crystal; space group; case; functional; remark; result
α-cristobalite SiO2(101) with 4.9 single silanols per nm²; -; "etch step (*O)SiCl3 + Cl2(g) → *OCl + SiCl4(g) (Cl2 breaking the last Si-O back bond; once the site has reacted with 2 HCl), 1.63 nm² cell"; HSE06-D3(BJ)//r2SCAN+rVV10 with a ωB97M-V cluster correction; "r2SCAN+rVV10 missed its lab check on barriers; a lower path may exist"; "activation energy from the adsorbed state 3.39 eV; barrier height relative to the separated reactants 3.11 eV; E(TS) − E(adsorbed products) 1.92 eV; overall energy barrier (largest increase from any state to a subsequent one, including desorption) 3.39 eV"
Mo(CH₃O)Cl₃ + CH₃OH → Mo(CH₃O)₂Cl₂ + HCl (gas-phase protonolysis); -; -; PBE0-D3(BJ)//ωB97X-D3(BJ); "the same calculation in ωB97M-V missed its lab check on activation energies; the saddle lies below the separated products"; activation enthalpy at 298 K relative to the separated reactants on the triplet surface -18.2 kJ mol⁻¹
CH3CH2I adsorbed on Ru(0001) precovered with 11.8 F per nm²; -; 1.02 nm² cell; RPBE//rev-vdW-DF2; the same calculation in rev-vdW-DF2 missed its lab check on clean surfaces; "chemisorption or physisorption energy (negative if bound) -0.25 eV; adsorption energy difference from the bare surface (positive if weaker) 0.19 eV"
wurtzite AlN with Fe on 8.33% of the cation sites; -; stress-free, one quasi-random Al44Fe4N48 cell; PBEsol; the gap is narrow, which makes responses unsure; longitudinal acoustic velocity along c (open circuit) 10.34 km/s
gallium phosphide; -; Ni at the Ga position, total magnetic moment 3 μB for q = 0 and 2 μB for q = -1; r2SCAN; such barriers missed their lab check, and real ones can be far lower; Marcus-theory energy barrier to hole capture, initial charge -1 0.15 eV
wurtzite GaN; P63mc; Ca on Ga's site next to a vacancy of N, charge +1, spin 1/2, about Cs symmetry, nucleus: Ga with 4 N at 1.92 to 1.99 Å, 5.31 Å from the atom with the most spin, mean of 2 alike; PBEsol on HSE06 geometries; "rough, as it's sensitive to the k-mesh; the isotropic part lacks core polarization"; "gallium-69 contact hyperfine constant 30.0 MHz; ⁶⁹Ga anisotropic hyperfine parameter b (A∥ = a + 2b) 1.61 MHz"
elementary step Mo(CO)₅* → Mo(CO)₄* + CO* over Mo/Si-terminated MoSi₂(110) (tetragonal phase); -; -; RPBE//rev-vdW-DF2; "this method puts whole depositions too far uphill; a pose with a barely broken bond is lower; a ligand is bound by another atom than usual"; reaction energy with each species adsorbed separately -1.10 eV
aluminum nitride; -; interstitial H atom next to Y at the Al position, charge 0, spin 1/2, about Cs symmetry, nucleus: Al with 4 N at 1.87 to 1.89 Å, 4.08 Å from the atom with the most spin; DD-PBE0 on HSE06 geometries; "this charge is never the stable one; the isotropic part lacks core polarization"; "a_iso(²⁷Al) 15.0 MHz; ²⁷Al anisotropic hyperfine constant b (A∥ = a + 2b) 1.51 MHz"